According to r2SCAN+rVV10, Cs$_2$LiAlCl$_6$ (cesium lithium aluminum chloride) (P$\bar{3}$m1) has an energy above hull of 0.0 meV/atom, a cohesive energy of 3.68 eV/atom and a density of 3.26 g/cm³. At the HSE06 hybrid DFT level, Cs$_2$DyLuS$_4$ (cesium dysprosium lutetium sulfide) (P$\bar{3}$m1) (remark: 4f levels left out) shows a calculated least direct gap of 3.77 eV. At the r2SCAN with spin–orbit coupling level, Mg$_3$MoO$_6$ (magnesium molybdenum oxide) (R3) shows a valence spin splitting of 25 meV, a conduction spin splitting of 5 meV and a conduction spin splitting coefficient α of 0.09 eV Å. At the r2SCAN meta-GGA level, intermetallic Sr$_2$Pd$_5$In$_4$ (Fmmm) (remark: metallic, and in good metals electrons carry most of the heat) shows a bulk over shear modulus of 2.96, a longitudinal sound speed of 3.79 km/s, a transverse sound speed of 1.83 km/s, a mean sound speed of 2.06 km/s, a Debye temperature of 216 K and a minimum lattice thermal conductivity of 0.52 W/(m K).